monoclinic Ba$_{2}$Ag$_{5}$BiS$_{6}$ (C2/m) by r²SCAN+D3(BJ)-ATM => effective mass of electrons 0.60 m_0
orthorhombic Sr$_{2}$Ni$_{2}$SiGe$_{5}$ (Amm2) by r2SCAN meta-GGA => average bond length from Ge to its 4 closest atoms 2.564 Å
TaPd2Ga (P4/mmm) by WC => volume per atom 15.1 Å³/atom
rhombohedral CaGa$_{2}$Sb$_{2}$O$_{7}$ (R32) by MACE-MPA-0 (machine-learned potential) => formation enthalpy -2.01 eV/atom
AgMgSn (I4mm) by PET-MAD-S 1.6 (machine-learned potential) => bulk modulus K 57 GPa
monoclinic Mg$_{4}$ZrSnO$_{8}$ (P2/m) by r²SCAN+D3(BJ) => formation enthalpy -2.87 eV/atom
monoclinic In$_{2}$GaSe$_{3}$ (C2/m) by DFT-LDA => volume per atom 26.0 Å³/atom
CuAu3F8 (C2/m) by rVV10 => volume per atom 14.9 Å³/atom
BaZnO2 (P3121) by DFT (PBEsol) => lowest zone-center optical phonon frequency (negative if imaginary) 69.27 cm⁻¹, isotropic average of the lattice thermal conductivity tensor at 300 K 2.482 W/m·K, lattice thermal conductivity κ$_{⊥}$ (normal to c) at 300 K 2.374 W/m·K, phonon thermal conductivity along the c-axis at 300 K 2.698 W/m·K, direction-averaged lattice contribution to the thermal conductivity at 300 K with every element isotopically pure 2.490 W/m·K
cubic IrAl$_{3}$ (Pm$\bar{3}$n) by DFT (PBEsol) => resistivity ρ at 300 K 30.6 μΩ-cm
tetragonal CaSnTe$_{2}$ (P4/mmm) by OFR2 => volume per atom 31.4 Å³/atom
tetragonal Li$_{3}$VO$_{4}$ (I$\bar{4}$2m) by PET-OMat-S (machine-learned potential) => lowest zone-center optical phonon frequency (negative if imaginary) 242.7 cm⁻¹
ScWN3 (R3c) by DD-r²SCANH => theoretical E$_{g}$^dir 2.394 eV
trigonal Sr$_{2}$CaS$_{3}$ (P$\bar{3}$m1) by DFT (PBEsol) => theoretical E$_{g}$^dir 2.808 eV
orthorhombic Zr$_{2}$InB$_{2}$ (Cmmm) by DFT (PBEsol) => longitudinal sound velocity v$_{l}$ (polycrystalline) 5.659 km s⁻¹, transverse wave speed c$_{T}$ in a polycrystalline solid 3.383 km s⁻¹, θ$_{D}$ from elastic constants 454.4 K
tetragonal TaWRu$_{6}$ (P4/mmm) by PET-OMAD-S (machine-learned potential) => bulk modulus K 297 GPa